1. intermetallic Y3MgAu2 (P4/mmm): DFT (r2SCAN) resistivity × MFP, worst axis 14.6 ×10⁻¹⁶ Ω m²
2. calcium bismuth rhodium oxide Ca2BiRhO6 (P2_1/c): DFT (r2SCAN) E_form -1.93 eV/atom
3. magnesium cobalt palladium oxide MgCoPdO4 (Imma): r2SCAN+U electron effective mass m* 0.80 m_e
4. intermetallic IrPd2Zn3Ga3 (P-62m): DFT (r2SCAN) ε″ (interband, 0.5 eV) 87, ε″ (interband, 0.75 eV) 67, ε″ (interband, 1 eV) 33, ε″ (interband, 1.25 eV) 32, ε″ (interband, 1.5 eV) 28, ε″ (interband, 2 eV) 19